Calculated properties

Crystal, System, Functional, Remark, "Segregation energy at the most stable site, relative to a substitutional site in bulk IrAl (negative = favorable segregation) [eV]"
Mn substituting for Ir at the Σ3 (111)[1-10] symmetric tilt grain boundary in CsCl-type IrAl, one solute atom per 0.62 nm², DFT (r2SCAN), not checked against measurements, 0.05